In2ScAlO6 (indium scandium aluminum oxide) (space group R-3, no. 148)
functional: EV93
conduction-band effective mass: 0.36 m₀

AgPbSeI (space group R3m, no. 160)
functional: DFT-PBEsol
volume per atom: 27.8 Å³/atom

CsBaSb (cesium barium antimonide) (space group P4/nmm, no. 129)
functional: PET-OMat-S+D3(BJ) (machine-learned potential)
remark: without LO-TO splitting
ω_max(Γ): 101 cm⁻¹

LaIrPt intermetallic (space group Imma, no. 74)
functional: MS-B86bl
near-Fermi-level density of states (DOS, window half-width ≈ 0.2 eV): 0.665 states/eV per atom

CaMgSe2 (calcium magnesium selenide) (space group R-3m, no. 166)
functional: AM05
lowest zone-center optical phonon frequency (negative if imaginary): 116.8 cm⁻¹

RbNaSn2Cl6 (rubidium sodium tin chloride) (space group R3, no. 146)
functional: PET-MAD-S 1.6 (machine-learned potential)
C44: 4.53 GPa
ν_H: 0.314
isotropic aggregate V_P: 2.022 km/s
isotropic aggregate V_S: 1.053 km/s
Debye characteristic temperature from elastic data: 109.6 K

YScO3 (yttrium scandium oxide) (space group R32, no. 155)
functional: DFT-r2SCAN
formation energy: -3.81 eV/atom

PtAg3 intermetallic (space group Pm-3m, no. 221), +2% uniaxial strain along [001]
functional: EAM (force field)
remark: without LO-TO splitting
ω_max(Γ): 192 cm⁻¹

ordered InI0.5Br0.5 (space group C2/m, no. 12)
functional: SOGGA11-X
calculated energy band gap: 0.43 eV

La5YMo2O12 (lanthanum yttrium molybdenum oxide) (space group P1, no. 1)
functional: DFT-HSE06
remark: not the ground state
volume per atom: 15.9 Å³/atom

TiMoAl intermetallic (space group P6_3/mmc, no. 194)
functional: rev-vdW-DF2
near-Fermi-level density of states (DOS, window half-width ≈ 0.2 eV): 0.579 states/eV per atom

Ti2Re intermetallic (space group P-3m1, no. 164)
functional: DFT (LDA)
volume per atom: 14.8 Å³/atom

Zn6S5Te (space group Cm, no. 8), +2% uniaxial strain along [010]
functional: DFT-HSE06
volume per atom: 21.5 Å³/atom

Ru2Ni3Ag intermetallic (space group P4/mmm, no. 123)
functional: DFT (LDA)
formation energy: 0.17 eV/atom

Y3AgZn2 intermetallic (space group P4/mmm, no. 123)
functional: MACE-MPA-0 (machine-learned potential)
remark: without LO-TO splitting
ω_max(Γ): 131 cm⁻¹

MnS2 (manganese sulfide) (space group P-3m1, no. 164)
functional: BEEF-vdW
net magnetization: 1.00 μB/atom